DFT results

[r²SCAN+rVV10] α-cristobalite SiO2(101) with 4.9 single silanols per nm², band of the Hf-O stretch of O bonded to Hf and In (mixed with the bend of OH bonded to Si; one mode per cell) at the reacting site after the step In-O-H* + HfCl4 → In-O-HfCl3* + HCl (earlier: InMe3 binds at O-H and loses Me as CH4, then H2O replaces the grafted group's Me with OH, releasing CH4 (twice)), 1.6 nm² cell (remark: such values missed their lab check in r2SCAN+rVV10; the product may have lower forms): harmonic wavenumber = 883 cm⁻¹